Computed values

At the RPBE//rev-vdW-DF2 level, Mo(CH2CCH2)(a) → Mo(a) + CH2CCH2(a) on the (321) face of molybdenum (remark: this method puts whole depositions too far uphill) shows an energy of reaction with all species adsorbed separately of 0.15 eV.
At the optB88-vdW//rev-vdW-DF2 level, CH3CCHC* dissociation to CH2CCHC* + H* at the (10-11) surface of ruthenium (remark: not checked against measurements) shows an energy of reaction with all species adsorbed separately of -0.21 eV.